1. In4PdTi3 (P4/mmm, No. 123): r²SCAN Ti 3d PDOS at EF (states/eV/Ti atom) 1.06, Pd 4d PDOS at EF (states/eV/Pd atom) 0.20, In 5s PDOS at EF (states/eV/In atom) 0.013, In 5p PDOS at EF (states/eV/In atom) 0.19
2. Tl2GeIBrCl2 (I4mm, No. 107): r²SCAN+rVV10 avg. Bader vol. (Tl) 32.5 Å3, avg. Bader vol. (Ge) 15.6 Å3, avg. Bader vol. (I) 49.0 Å3, avg. Bader vol. (Br) 40.2 Å3, avg. Bader vol. (Cl) 26.9 Å3
3. K2Co3(SO4)3(OH)2·2H2O (Cmc21): r²SCAN+U hole effective mass along c 13 mₑ, hole effective mass along the b axis 40 mₑ
4. Al8Cr4Dy (I4/mmm, No. 139): r²SCAN V/N 16.2 A^3/atom
5. GaFe6Ti (Cmmm, No. 65): r²SCAN calculated bandgap 0.00 eV
6. FrSbBrF3 (P-1, No. 2): r²SCAN hole mass 10° off [110] 2.8 mₑ, mh at 11° to [100] 16 mₑ
7. Ag2SnAsS4 (P1): r²SCAN plasma frequency ωp 2.12 eV, r.m.s. Fermi speed 2.53 ×10⁵ m/s, ρ·λ 28.9 ×10⁻¹⁶ Ω m², ħω_p,min 1.55 eV, largest principal plasma frequency 2.47 eV, electrical resistivity times electron mean free path (ρ·λ) for transport along the best axis 21.1 ×10⁻¹⁶ Ω m²
8. MgY3N (Pmmm, No. 47): r²SCAN Y 4d PDOS at EF (states/eV/Y atom) 0.84, N 2p PDOS at EF (states/eV/N atom) 0.042
9. SnGaPd4 (Pnma, No. 62): r²SCAN shortest Pd–Ga distance 2.50 Å, shortest Pd–Sn distance 2.60 Å
10. PtY6As2Se3 (C2/m, No. 12): r²SCAN plasma frequency ωp 2.49 eV, r.m.s. Fermi speed 3.48 ×10⁵ m/s, ρ·λ 30.4 ×10⁻¹⁶ Ω m², ħω_p,min 1.84 eV, largest principal plasma frequency 2.80 eV, electrical resistivity times electron mean free path (ρ·λ) for transport along the best axis 25.8 ×10⁻¹⁶ Ω m²
11. NdTeO3Br (P4/nmm, No. 129): r²SCAN+rVV10 shifted to the HSE06 gap refractive index perpendicular to the c axis at 589 nm 3.35, refractive index nc at 589 nm 2.53
12. MoInCa2O6 (C2/m, No. 12): r²SCAN+U K/G 2.39, longitudinal wave velocity 6.95 km s⁻¹, vt 3.60 km s⁻¹, average speed of sound 4.03 km s⁻¹, θ_Debye 516 K, κL,min 1.5 W/mK